Calculated properties

Formula; Symmetry; Method; Remark; Result
ZnSiAsP; I212121; r²SCAN; -; "E_hull 8 meV atom⁻¹; cohesive energy (E_coh) 3.43 eV atom⁻¹; crystallographic density Dx 4.11 g/cm³"
LiAsF6·H2O; Imma; r²SCAN; -; "E_hull 0.0 meV atom⁻¹; cohesive energy (E_coh) 3.74 eV atom⁻¹; crystallographic density Dx 2.98 g/cm³"
triclinic neodymium orthoborate; -; r²SCAN; 4f levels left out; "E_hull 6 meV atom⁻¹; crystallographic density Dx 5.52 g/cm³"
EuYSi4N7; P63mc; r²SCAN; -; "E_hull 6 meV atom⁻¹; cohesive energy (E_coh) 5.96 eV atom⁻¹; crystallographic density Dx 4.89 g/cm³"